Computed values

Task: estimate the DFT (PBEsol) result for a neutral yttrium monovacancy in LiYPo2 [R-3m] (28-atom cell, μi = μi(pure element)).
Answer: formation energy 4.8 eV

Task: estimate the r2SCAN meta-GGA result for a neutral titanium monovacancy in MgHfTi2O7 [C2] (33-atom cell, μi = μi(pure element)).
Answer: formation energy 16.2 eV